{"compound": "AlAs", "space_group": "F-43m", "system": "recoiling As atom, bonded to 4 Al, 144-atom cell at 0 K, kicked about 3° off [111], 68° from pointing at a bonded neighbour, on a line that passes 2.1 Å from the Al atom 4.2 Å ahead", "method": "r2SCAN molecular dynamics", "max. PKA displacement (E_PKA = 15.7 eV) [Å]": 5.47, "max. PKA displacement (E_PKA = 17.2 eV) [Å]": 7.43}
{"compound": "InGaZnO4", "system": "recoiling O atom, layered, Ga/Zn-ordered structure, axes b < a < c, bonded to 1 Ga and 3 In, 182-atom cell at 0 K, kicked along [1 -0.25 -0.31], 65° from pointing at a bonded neighbour, on a line that passes 0.7 Å from the O atom 4.5 Å ahead", "method": "r2SCAN molecular dynamics", "remark": "may be off, as a trajectory didn't conserve energy well", "max. PKA displacement (E_PKA = 13.1 eV) [Å]": 3.95}